C20H12Cd3N14S6(110) (space group No. 2), terminated by S (out of CS), with C (out of CS) and CdCN beneath
functional: r2SCAN+rVV10
surface energy: 0.16 J/m²

Rb3CrF7 (space group P4/mbm), (110) surface, ending in half a plane of Rb2F2 over Rb
functional: r2SCAN+U
surface energy: 0.25 J/m²

B2Co9Si4(100) (space group No. 121), terminated by 2 Co, with 2 Si beneath
functional: r2SCAN
surface energy: 2.67 J/m²

CoIrP (space group F-43m), (100) surface, ending in half a plane of P over CoIr
functional: r2SCAN
surface energy: 2.20 J/m²

As2O6Sr(10-10) (space group No. 162), terminated by 2 O, with As beneath
functional: r2SCAN
surface energy: 0.96 J/m²

Br9K3Mo2(10-10) (space group No. 176), terminated by a half-occupied layer of KBr, with Br beneath
functional: r2SCAN+U+rVV10
surface energy: 0.16 J/m²

betaII-dilithium manganese silicate(110), Mn-terminated, with O beneath
functional: r2SCAN+U
surface energy: 0.87 J/m²

disodium disilicate(001) (space group No. 14), Na-terminated, with NaO beneath
functional: r2SCAN
surface energy: 0.41 J/m²